- pair of neutral Li and C atoms in vacuum, lowest electronic state found, relative to the separated-atom limit: scalar-relativistic PBE0 (remark: not checked against measurements) pair potential V(r) at r = 0.05 Å 3906.7 eV, pair potential V(r) at r = 0.07 Å 2527.8 eV, pair potential V(r) at r = 0.1 Å 1549.8 eV, pair potential V(r) at r = 0.125 Å 1121.0 eV, pair potential V(r) at r = 0.15 Å 848.0 eV, pair potential V(r) at r = 0.2 Å 523.7 eV
- pair of neutral Na and Br atoms in vacuum, lowest electronic state found, relative to the separated-atom limit: scalar-relativistic PBE0 (remark: not checked against measurements) pair potential V(r) at r = 1.1 Å 43.72 eV, pair potential V(r) at r = 1.2 Å 30.07 eV, pair potential V(r) at r = 1.3 Å 20.73 eV, pair potential V(r) at r = 1.4 Å 13.92 eV, pair potential V(r) at r = 1.5 Å 8.805 eV, pair potential V(r) at r = 1.6 Å 4.980 eV
- pair of neutral Ga and Cs atoms in vacuum, lowest electronic state found, relative to the separated-atom limit: scalar-relativistic Hartree-Fock (remark: not checked against measurements) pair potential V(r) at r = 2.2 Å 3.597 eV, pair potential V(r) at r = 2.4 Å 1.909 eV, pair potential V(r) at r = 2.6 Å 0.934 eV, pair potential V(r) at r = 2.8 Å 0.387 eV
- pair of neutral Mg and Ga atoms in vacuum, lowest electronic state found, relative to the separated-atom limit: scalar-relativistic LDA (remark: not checked against measurements) pair potential V(r) at r = 1.1 Å 38.60 eV, pair potential V(r) at r = 1.2 Å 26.22 eV, pair potential V(r) at r = 1.3 Å 18.29 eV, pair potential V(r) at r = 1.4 Å 12.95 eV, pair potential V(r) at r = 1.5 Å 9.212 eV, pair potential V(r) at r = 1.6 Å 6.540 eV
- pair of neutral C and Ar atoms in vacuum, lowest electronic state found, relative to the separated-atom limit: scalar-relativistic Hartree-Fock (remark: not checked against measurements) pair potential V(r) at r = 0.8 Å 76.78 eV, pair potential V(r) at r = 0.9 Å 46.53 eV, pair potential V(r) at r = 1 Å 28.56 eV, pair potential V(r) at r = 1.1 Å 17.96 eV, pair potential V(r) at r = 1.2 Å 11.67 eV, pair potential V(r) at r = 1.3 Å 7.880 eV
- pair of neutral V and Cd atoms in vacuum, lowest electronic state found, relative to the separated-atom limit: scalar-relativistic MP2 (remark: not checked against measurements) pair potential V(r) at r = 2.2 Å 0.849 eV, pair potential V(r) at r = 2.4 Å 0.085 eV, pair potential V(r) at r = 2.6 Å -0.209 eV
- an isolated pair of neutral S and Sn atoms, lowest electronic state found, relative to the separate atoms: scalar-relativistic CCSD(T) (remark: not checked against measurements) pair potential V(r) at r = 0.25 Å 8467.9 eV, pair potential V(r) at r = 0.3 Å 5655.7 eV, pair potential V(r) at r = 0.35 Å 3892.7 eV, pair potential V(r) at r = 0.4 Å 2730.5 eV, pair potential V(r) at r = 0.45 Å 1974.1 eV, pair potential V(r) at r = 0.5 Å 1467.4 eV
- pair of neutral H and Mn atoms in vacuum, lowest electronic state found, relative to the separated-atom limit: scalar-relativistic r2SCAN (remark: not checked against measurements) pair potential V(r) at r = 0.05 Å 5046.9 eV, pair potential V(r) at r = 0.07 Å 3203.3 eV, pair potential V(r) at r = 0.1 Å 1902.4 eV, pair potential V(r) at r = 0.125 Å 1346.0 eV, pair potential V(r) at r = 0.15 Å 1002.5 eV, pair potential V(r) at r = 0.2 Å 608.5 eV
- pair of neutral C and Ti atoms in vacuum, lowest electronic state found, relative to the separated-atom limit: scalar-relativistic PBE0 (remark: not checked against measurements) pair potential V(r) at r = 1.4 Å -2.838 eV
- an isolated pair of neutral K and Pt atoms, lowest electronic state found, relative to the separate atoms: scalar-relativistic MP2 (remark: not checked against measurements) pair potential V(r) at r = 0.4 Å 3945.7 eV, pair potential V(r) at r = 0.45 Å 2782.4 eV, pair potential V(r) at r = 0.5 Å 2010.8 eV, pair potential V(r) at r = 0.6 Å 1122.9 eV, pair potential V(r) at r = 0.7 Å 656.5 eV, pair potential V(r) at r = 0.8 Å 387.1 eV
- pair of neutral H and C atoms in vacuum, lowest electronic state found, relative to the separated-atom limit: scalar-relativistic ωB97M-V (remark: not checked against measurements) pair potential V(r) at r = 0.25 Å 128.5 eV, pair potential V(r) at r = 0.3 Å 89.37 eV, pair potential V(r) at r = 0.35 Å 62.87 eV, pair potential V(r) at r = 0.4 Å 44.30 eV, pair potential V(r) at r = 0.45 Å 31.03 eV, pair potential V(r) at r = 0.5 Å 21.42 eV
- pair of neutral Cl and Xe atoms in vacuum, lowest electronic state found, relative to the separated-atom limit: scalar-relativistic PBE0 (remark: not checked against measurements) pair potential V(r) at r = 0.6 Å 968.0 eV, pair potential V(r) at r = 0.7 Å 585.7 eV, pair potential V(r) at r = 0.8 Å 376.9 eV, pair potential V(r) at r = 0.9 Å 254.5 eV, pair potential V(r) at r = 1 Å 175.3 eV, pair potential V(r) at r = 1.1 Å 121.8 eV
- pair of neutral H and Ag atoms in vacuum, lowest electronic state found, relative to the separated-atom limit: scalar-relativistic ωB97M-V (remark: not checked against measurements) pair potential V(r) at r = 0.6 Å 56.47 eV, pair potential V(r) at r = 0.7 Å 31.10 eV, pair potential V(r) at r = 0.8 Å 17.21 eV, pair potential V(r) at r = 0.9 Å 9.195 eV, pair potential V(r) at r = 1 Å 4.394 eV, pair potential V(r) at r = 1.1 Å 1.457 eV
- an isolated pair of neutral Ga and Pt atoms, lowest electronic state found, relative to the separate atoms: scalar-relativistic CCSD(T) (remark: not checked against measurements) pair potential V(r) at r = 0.9 Å 298.9 eV
- pair of neutral H and Br atoms in vacuum, lowest electronic state found, relative to the separated-atom limit: scalar-relativistic Hartree-Fock (remark: not checked against measurements) pair potential V(r) at r = 0.6 Å 49.27 eV, pair potential V(r) at r = 0.7 Å 27.72 eV, pair potential V(r) at r = 0.8 Å 14.66 eV, pair potential V(r) at r = 0.9 Å 6.807 eV, pair potential V(r) at r = 1 Å 2.156 eV, pair potential V(r) at r = 1.1 Å -0.513 eV
- an isolated pair of neutral Be and Ta atoms, lowest electronic state found, relative to the separate atoms: scalar-relativistic r2SCAN (remark: not checked against measurements) pair potential V(r) at r = 0.45 Å 640.9 eV, pair potential V(r) at r = 0.5 Å 467.2 eV, pair potential V(r) at r = 0.6 Å 263.4 eV
- pair of neutral Nb and Tl atoms in vacuum, lowest electronic state found, relative to the separated-atom limit: scalar-relativistic PBE0 (remark: not checked against measurements) pair potential V(r) at r = 0.8 Å 732.7 eV, pair potential V(r) at r = 0.9 Å 446.9 eV, pair potential V(r) at r = 1 Å 280.7 eV
- an isolated pair of neutral Ar and Hf atoms, lowest electronic state found, relative to the separate atoms: scalar-relativistic ωB97M-V (remark: not checked against measurements) pair potential V(r) at r = 0.7 Å 565.6 eV, pair potential V(r) at r = 0.8 Å 348.2 eV, pair potential V(r) at r = 0.9 Å 218.6 eV
- pair of neutral Nb and Lu atoms in vacuum, lowest electronic state found, relative to the separated-atom limit: scalar-relativistic MP2 (remark: not checked against measurements) pair potential V(r) at r = 1.2 Å 77.29 eV, pair potential V(r) at r = 1.3 Å 47.60 eV, pair potential V(r) at r = 1.4 Å 28.67 eV, pair potential V(r) at r = 2 Å -1.290 eV
- pair of neutral Ru and Ag atoms in vacuum, lowest electronic state found, relative to the separated-atom limit: scalar-relativistic MP2 (remark: not checked against measurements) pair potential V(r) at r = 0.4 Å 5648.0 eV, pair potential V(r) at r = 0.45 Å 4026.4 eV, pair potential V(r) at r = 0.6 Å 1698.0 eV, pair potential V(r) at r = 0.7 Å 982.5 eV, pair potential V(r) at r = 0.8 Å 566.6 eV, pair potential V(r) at r = 0.9 Å 336.9 eV
- an isolated pair of neutral Y and Ag atoms, lowest electronic state found, relative to the separate atoms: scalar-relativistic MP2 (remark: not checked against measurements) pair potential V(r) at r = 0.8 Å 547.0 eV, pair potential V(r) at r = 0.9 Å 327.7 eV, pair potential V(r) at r = 1 Å 201.0 eV, pair potential V(r) at r = 1.1 Å 126.5 eV, pair potential V(r) at r = 1.2 Å 81.03 eV, pair potential V(r) at r = 1.3 Å 52.29 eV
- an isolated pair of neutral F and Cl atoms, lowest electronic state found, relative to the separate atoms: scalar-relativistic LDA (remark: not checked against measurements) pair potential V(r) at r = 1.4 Å -3.007 eV, pair potential V(r) at r = 1.5 Å -3.847 eV
- pair of neutral H and Ca atoms in vacuum, lowest electronic state found, relative to the separated-atom limit: scalar-relativistic Hartree-Fock (remark: not checked against measurements) pair potential V(r) at r = 0.05 Å 4122.3 eV, pair potential V(r) at r = 0.07 Å 2640.2 eV, pair potential V(r) at r = 0.1 Å 1581.6 eV, pair potential V(r) at r = 0.125 Å 1122.0 eV, pair potential V(r) at r = 0.15 Å 838.6 eV, pair potential V(r) at r = 0.2 Å 521.6 eV
- an isolated pair of neutral Sc and Sr atoms, lowest electronic state found, relative to the separate atoms: scalar-relativistic r2SCAN (remark: not checked against measurements) pair potential V(r) at r = 0.25 Å 8538.7 eV, pair potential V(r) at r = 0.3 Å 5614.6 eV, pair potential V(r) at r = 0.35 Å 3914.0 eV, pair potential V(r) at r = 0.4 Å 2701.9 eV, pair potential V(r) at r = 0.45 Å 1912.4 eV, pair potential V(r) at r = 0.5 Å 1400.0 eV
- pair of neutral V and Nb atoms in vacuum, lowest electronic state found, relative to the separated-atom limit: scalar-relativistic MP2 (remark: not checked against measurements) pair potential V(r) at r = 0.9 Å 166.8 eV, pair potential V(r) at r = 1 Å 95.29 eV, pair potential V(r) at r = 1.1 Å 53.33 eV
- pair of neutral Be and Pb atoms in vacuum, lowest electronic state found, relative to the separated-atom limit: scalar-relativistic MP2 (remark: not checked against measurements) pair potential V(r) at r = 0.3 Å 2165.0 eV, pair potential V(r) at r = 0.35 Å 1484.1 eV, pair potential V(r) at r = 0.4 Å 1046.3 eV, pair potential V(r) at r = 0.45 Å 759.8 eV, pair potential V(r) at r = 0.5 Å 567.5 eV, pair potential V(r) at r = 0.6 Å 337.7 eV
- pair of neutral Sc and Ti atoms in vacuum, lowest electronic state found, relative to the separated-atom limit: scalar-relativistic MP2 (remark: not checked against measurements) pair potential V(r) at r = 0.7 Å 305.3 eV, pair potential V(r) at r = 0.8 Å 176.9 eV, pair potential V(r) at r = 0.9 Å 110.8 eV, pair potential V(r) at r = 1 Å 71.07 eV, pair potential V(r) at r = 1.1 Å 44.57 eV, pair potential V(r) at r = 1.2 Å 27.41 eV
- an isolated pair of neutral Mo and Tc atoms, lowest electronic state found, relative to the separate atoms: scalar-relativistic CCSD(T) (remark: not checked against measurements) pair potential V(r) at r = 0.45 Å 3624.3 eV, pair potential V(r) at r = 0.5 Å 2616.8 eV, pair potential V(r) at r = 0.6 Å 1478.9 eV, pair potential V(r) at r = 0.7 Å 880.9 eV, pair potential V(r) at r = 0.9 Å 304.2 eV, pair potential V(r) at r = 1 Å 177.8 eV
- pair of neutral Ru and Sb atoms in vacuum, lowest electronic state found, relative to the separated-atom limit: scalar-relativistic MP2 (remark: not checked against measurements) pair potential V(r) at r = 1.6 Å 16.33 eV, pair potential V(r) at r = 1.8 Å 3.560 eV, pair potential V(r) at r = 2 Å -1.278 eV
- pair of neutral Se and Br atoms in vacuum, lowest electronic state found, relative to the separated-atom limit: scalar-relativistic CCSD(T) (remark: not checked against measurements) pair potential V(r) at r = 2 Å -1.402 eV, pair potential V(r) at r = 2.2 Å -2.220 eV
- pair of neutral Cs and Ir atoms in vacuum, lowest electronic state found, relative to the separated-atom limit: scalar-relativistic PBE0 (remark: not checked against measurements; lacks spin-orbit coupling, which matters here) pair potential V(r) at r = 2 Å 0.719 eV, pair potential V(r) at r = 2.2 Å -0.917 eV, pair potential V(r) at r = 2.4 Å -1.661 eV
- pair of neutral Co and Sb atoms in vacuum, lowest electronic state found, relative to the separated-atom limit: scalar-relativistic ωB97M-V (remark: not checked against measurements) pair potential V(r) at r = 2.2 Å -1.052 eV